Within r2SCAN+D3(BJ)-ATM, Ga₃AlP₂As₂ in R3m, No. 160 (+3% biaxial strain in the (11-20) plane) is found to have an energy relative to the unstrained cell of 20.80 meV/atom and a mean in-plane stress, positive in tension of 5.017 GPa. K2BiF6 in P-3m1 was studied in HSE06, where its bulk modulus equals 23 GPa.